{"formula": "BaRhAs", "sg": "P213", "xc": "r²SCAN+rVV10", "plasma frequency [eV]": 2.25, "rms Fermi velocity [×10⁵ m/s]": 4.32, "resistivity times mean free path [×10⁻¹⁶ Ω m²]": 42.6}
{"formula": "Ba2CuTaS6", "sg": "P-3m1, no. 164", "xc": "DFT-r2SCAN", "plasma frequency [eV]": 1.38, "rms Fermi velocity [×10⁵ m/s]": 2.39, "resistivity times mean free path [×10⁻¹⁶ Ω m²]": 66.9, "lowest plasma frequency [eV]": 0.86, "highest plasma frequency [eV]": 1.57, "resistivity times mean free path along best axis [×10⁻¹⁶ Ω m²]": 53.0}
{"formula": "V5W4Rh", "sg": "P4/mmm, no. 123", "xc": "DFT-r2SCAN", "plasma frequency [eV]": 4.51, "rms Fermi velocity [×10⁵ m/s]": 4.11, "resistivity times mean free path [×10⁻¹⁶ Ω m²]": 11.6, "lowest plasma frequency [eV]": 3.71, "highest plasma frequency [eV]": 4.86, "resistivity times mean free path along best axis [×10⁻¹⁶ Ω m²]": 10.1}
{"formula": "PaOBr2", "sg": "R3m, no. 160", "xc": "r²SCAN+rVV10", "plasma frequency [eV]": 0.29, "rms Fermi velocity [×10⁵ m/s]": 1.89, "lowest plasma frequency [eV]": 0.02, "highest plasma frequency [eV]": 0.36, "resistivity times mean free path along best axis [×10⁻¹⁶ Ω m²]": 780, "spin polarisation of current [%]": 100}
{"formula": "AgTeCl", "sg": "C2/m, no. 12", "xc": "r²SCAN+rVV10", "plasma frequency [eV]": 2.40, "rms Fermi velocity [×10⁵ m/s]": 4.33, "resistivity times mean free path [×10⁻¹⁶ Ω m²]": 40.9, "lowest plasma frequency [eV]": 1.00, "highest plasma frequency [eV]": 3.54, "resistivity times mean free path along best axis [×10⁻¹⁶ Ω m²]": 21.6}
{"formula": "LaNi2Zn10", "sg": "Fmmm, no. 69", "xc": "DFT-r2SCAN", "plasma frequency [eV]": 4.26, "rms Fermi velocity [×10⁵ m/s]": 5.05, "resistivity times mean free path [×10⁻¹⁶ Ω m²]": 14.9, "lowest plasma frequency [eV]": 4.18, "highest plasma frequency [eV]": 4.34, "resistivity times mean free path along best axis [×10⁻¹⁶ Ω m²]": 14.3}
{"formula": "Y3RuAl3Si2", "sg": "P-62m", "xc": "DFT-r2SCAN", "plasma frequency [eV]": 2.07, "rms Fermi velocity [×10⁵ m/s]": 3.20, "resistivity times mean free path [×10⁻¹⁶ Ω m²]": 39.1, "lowest plasma frequency [eV]": 1.81, "highest plasma frequency [eV]": 2.52, "resistivity times mean free path along best axis [×10⁻¹⁶ Ω m²]": 29.0}
{"formula": "Sr5Mg4Al", "sg": "P4/mmm", "xc": "DFT-r2SCAN", "plasma frequency [eV]": 3.99, "rms Fermi velocity [×10⁵ m/s]": 5.19, "resistivity times mean free path [×10⁻¹⁶ Ω m²]": 17.7, "lowest plasma frequency [eV]": 3.62, "highest plasma frequency [eV]": 4.16, "resistivity times mean free path along best axis [×10⁻¹⁶ Ω m²]": 16.0}